Simulation summary

| formula | space group | system | method | E_vac − E_VBM [eV] |
|---|---|---|---|---|
| HgGeS | P3m1 | (11-20) face, 10.7 Å slab | DFT-LDA | 5.51 |
| CaYO2Cl | C2/m | (010) surface, 7.9 Å film | DFT-LDA | 5.61 |
| Al2BaS4 | I422 | (1 0 0) face, 7.7 Å slab | r²SCAN | 6.53 |
| Mg3BN3 | P4/mmm | (1 1 0) face, 10.9 Å slab | r²SCAN | 3.77 |